Calculated properties

Formula, Space group, System, Theory, Remark, Result, lab value
face-centered cubic Co, -, "(111) slab, slab thickness = 16.2 Å", LDA, -, calculated energy gap 0.00 eV, "bulk Co (A1, Fm-3m): band gap 0 eV (metallic, no gap)"
AuAgAl, R3m, "(11-20) surface, 5.9 Å film", GGA-PBE, doubtful: it includes the strain energy of another functional's geometry, γ_surf 0.86 J/m^2, -
tetragonal InAgY, "I4mm, #107", "(110) slab, slab thickness = 4.9 Å", PET-OMat-S (machine-learned potential), -, γ_surf 0.65 J/m^2, -
triclinic ordered Sn0.25Ge0.25Si0.5O2, "P1, #1", -, RPBE, -, electron effective mass m* 0.61 m₀, -
tetragonal ordered Sn0.5Si0.5O2, "P-421m, #113", "(100) slab, slab thickness = 4.5 Å", GGA-PBE, -, mean nearest-neighbor separation 1.702 Å; slab thickness between the outermost nuclei 4.063 Å; minimum atomic pair distance r_min 1.641 Å, -
triclinic NbTa5CN2, "P1, #1", -, r²SCAN, -, formation enthalpy -0.94 eV/atom, -
trigonal AlBN2, "P3m1, #156", "(11-20) slab, slab thickness = 5.7 Å", GGA-PBEsol, -, electron affinity (EA) 2.83 eV, -
trigonal SnLi2N2, "P-3m1, #164", "(11-20) slab, slab thickness = 6.5 Å", PBE+D3(BJ), -, electron affinity (EA) 3.50 eV, -
monoclinic Zn3S2Se, "Cm, #8", -, PET-OMAD-S (machine-learned potential), -, formation enthalpy -0.77 eV/atom, -
rhombohedral ordered HgS0.5Te0.5, "R3m, #160", -, GGA-PBEsol, -, lattice parameter a 4.383 Å; length of lattice vector c 21.58 Å, -
monoclinic Zr5HfN6, "C2/m, #12", "(010) slab, slab thickness = 9.6 Å", r²SCAN, -, D(E) averaged from about 0.2 eV below to about 0.2 eV above EF 0.326 states/eV per atom, -
SnSi2CGe2, Cm, "(010) surface, 7.4 Å film", GGA-PBE, -, ionization potential (IP) 4.55 eV, -
Fe4Co, I4/m, "(110) surface, 13.5 Å film", BLYP, -, D(E) averaged from about 0.2 eV below to about 0.2 eV above EF 0.691 states/eV per atom; spin polarisation near the Fermi level -43.31 %; largest atomic spin magnetic moment 3.062 Bohr magnetons, -
GeSi5C5Sn, P3m1, -, LDA, -, D(E) averaged from about 0.4 eV below to about 0.4 eV above EF 0.124 states/eV per atom, -
ZnCdTi2O6, R3, -, GGA-PBEsol, -, average ε∞ 5.824; n∞ (orientational average) 2.413; ne − no -0.216, -
hexagonal SnMn3, "P63/mmc, #194", "(0001) slab, slab thickness = 6.4 Å", r²SCAN, doubtful, vacuum work function 4.34 eV, -